a MgS2(11-20) slab (#166) (film 4.0 angstroms in thickness) was studied in r2SCAN meta-GGA, where its electron affinity (EA) equals 3.82 eV.

A (110) film of HgS (about 12 Å thick, with Se for the outermost S) was studied in HSE06@PBE, where its electron affinity (EA) equals 4.76 eV.

Within PW91, an Al2AsP(11-20) slab (#160) (film 13.8 angstroms in thickness) is found to have an electron affinity (EA) of 4.62 eV.

an anatase-type O2Zr(100) slab (film 8.1 angstroms in thickness) was studied in AM05, where its electron affinity (EA) equals 2.97 eV. Experimentally, O2Zr (phase not stated) has an electron affinity of 2.5 eV.

a Cl4MgNa2(100) slab (#55) (film 17.2 angstroms in thickness) was studied in PBEsol+D3, where its electron affinity (EA) equals 2.36 eV.

Neutral V_{Te} (6-fold site) in a sheet of SSb2SeTe (20-atom supercell) was studied in DFT (PBEsol) (remark: doubtful), where its electron affinity (EA) equals 4.62 eV.

Within DFT-LDA, a HgO4S(100) slab (#31) (film 13.1 angstroms in thickness) is found to have an electron affinity (EA) of 6.33 eV.

Within DFT-LDA, a sheet of BiVC2 (remark: doubtful) is found to have an electron affinity (EA) of 5.41 eV.